Calculations on cubic Br6 Rb2 Zr1 (Fm-3m) with r²SCAN+D3(BJ) yield an average high-frequency dielectric constant of 3.379, a direction-averaged n(0) of 1.838 and an optical birefringence (extraordinary minus ordinary) of 0.000.